DFT results

Q: What does TASK give for a V_O–2H complex near the o-Hf0.5Zr0.5O2(100)/a-SiO2 interface (0.3 Å into the orthorhombic Hf0.5Zr0.5O2 from interface 1) (remark: one site in one model; a metastable level in HSE06; the passivant doesn't stay bonded at the defect; its depth differs with its charge; the same calculation in HSE06 missed its lab check)?
A: The CTL (+3/+2) relative to the o-Hf0.5Zr0.5O2 VBM is 0.28 eV.

Q: What does TASK give for oxygen interstitial near the interface between orthorhombic Hf0.5Zr0.5O2(100) and amorphous Al2O3 (4.4 Å into the amorphous Al2O3 from interface 1, bonded to 3 Al at charge 0, bonded to 3 Al at charge -2) (remark: one site in one model; the defect moves or rebonds away from this site; not converged with the cell's size; its depth differs with its charge; the same calculation in HSE06 missed its lab check)?
A: The CTL (0/-2) relative to the o-Hf0.5Zr0.5O2 VBM is 1.84 eV.